Simulation summary

With SevenNet-l3i5 (machine-learned potential), we obtain for LuYIr6B2C2 [P-6m2] (remark: doubtful: the cell and its end members may not have kept one structure) an energy of mixing from LuYIr6B4 and LuYIr6C4 in the P6/mmm structure of -0.122 meV/atom.